DFT results

LiAlSiC₂ [P3m1]
functional: r2SCAN
bulk modulus: 111 GPa

LaCd₂ [P6/mmm]
functional: r2SCAN
bulk modulus: 47 GPa

cubic Laves phase CuBe₂
functional: PBE
bulk modulus: 138 GPa

ReNi [Pmma]
functional: PBE
bulk modulus: 292 GPa